First-principles data

formula & symmetry & method & result & measured \\
\hline
Ti$_{2}$InB$_{2}$ & No. 187 & r2SCAN+rVV10 & flat-surface solar absorptance 48 %; plasmonic quality factor −ε$_{1}$/ε$_{2}$ at 633 nm 0.00; 633 nm reflectivity 49 %; polarization contrast in reflectance at 633 nm 1 points & - \\
double perovskite Pb$_{2}$MgTeO$_{6}$ & No. 148 & a calculation of effective masses (r2SCAN on HSE06's structure, without spin-orbit coupling) & minimum eigenvalue of the hole effective-mass tensor 0.95 m_0; effective hole mass m$_{h}$* along the direction of largest mass 1.89 m_0; vertical energy spacing from the valence band edge to the next band below 0.54 eV; minimum interband spacing to the next-higher band over near-edge electron states 3.47 eV; minimum splitting between the top two valence bands near the VBM 0.23 eV; abs(E$_{c}$↑ − E$_{c}$↓) 0.00 eV & - \\
TaOs$_{2}$Zn & No. 225 & r²SCAN & ρ 17.56 g/cm^3; energy of cohesion 6.56 eV atom⁻¹; Fermi-level density of states 0.665 per eV per atom & - \\
Li$_{2}$TaP$_{2}$ & No. 164 & r²SCAN & magnetic moment 0.00 μ_B/atom & - \\
NaAuSb & No. 216 & r²SCAN & ρ 7.92 g/cm^3; decomposition energy (negative if stable) 77 meV/atom; energy of cohesion 2.70 eV atom⁻¹; Fermi-level density of states 0.47 per eV per atom & - \\
K$_{2}$S$_{2}$O$_{8}$ & No. 2 & HSE06, of the electrons alone, at long wavelengths & birefringence magnitude 0.090; refractive index (RI) 1.450 & refractive index 1.4669 (triclinic) \\
K$_{4}$CdP$_{2}$ & No. 166 & r2SCAN+rVV10 & static ε$_{r}$ 7.6 & - \\
PtZnSn & No. 62 & r2SCAN+rVV10, for the best-conducting or the mean polarisation & lowest plasmon energy ħω_p (highest-conductivity or averaged polarization) 15.93 eV & - \\
Ba$_{3}$GeTe & No. 62 & r²SCAN & volume 42.5 Å³/atom & - \\
ZnTe & No. 63 & r2SCAN+rVV10 & width of the hyperbolic energy window 0.15 eV; C* (CIE L*C*h) 5; CIE L* 67; CIELAB red–green component -1; CIE b* -5; smallest principal plasma frequency ħω_p 2.61 eV & - \\
MgCd$_{2}$TeO$_{6}$ & No. 146 & r²SCAN & electron effective mass 0.28 m_0 & - \\
BaHg & Pm-3m & r2SCAN with the coupling to phonons & electronic specific heat coefficient γ calculated with r2SCAN 4.76 mJ/(mol K²) & - \\